Simulation summary

compound, symmetry, theory, result
Nb3As4, C2/m, r²SCAN+rVV10, crystallographic density Dx 7.76 g cm⁻³; E_hull (compound itself excluded from the hull) 19 meV atom⁻¹; cohesive energy 5.37 eV per atom; total density of states (TDOS) at EF 0.20 per eV per atom
KInSe2, C2/c, r²SCAN+rVV10, crystallographic density Dx 4.14 g cm⁻³; E_hull (compound itself excluded from the hull) 13 meV atom⁻¹; cohesive energy 3.34 eV per atom